low-density amorphous InGaZnO₄ (5.53 g/cm³), O atom (neighbours Ga at 1.81 Å (which has 4 O), Ga at 1.88 Å (4 O), In at 2.18 Å (4 O); 3.3 Å from the defect) at an O vacancy holding one H (charge 0; as H on metal; the missing O was bonded to 2 In and 1 Zn; nearest metals In at 1.9 Å, In at 2.3 Å, Zn at 2.4 Å, In at 3.2 Å and Zn at 3.3 Å)
functional: HSE06 on r2SCAN geometries
remark: a learned potential made the glass; this form is never the stable one in HSE06
net s spin on the atom (in its PAW sphere): 0.007 electrons
net p spin on the atom (in its PAW sphere): 0.032 electrons